With HSE06+D3(BJ), we obtain for AgAuBr2Cl2 [P-1] (-4.5% biaxial strain in the (001) plane, other dimensions held) a calculated smallest direct gap of 1.222 eV. With HSE06, we obtain for Zn2ScNO2 [Cmc21] (on the lattice of Zn2GaNO2) a calculated smallest direct gap of 3.955 eV.